DFT results

With Golden-rule ionisation rates on PBE orbitals with energies corrected to HSE06, we obtain for 3C-BN (10 µm thick, doping 2e15 cm⁻³) a hole ionization threshold of 7.93 eV.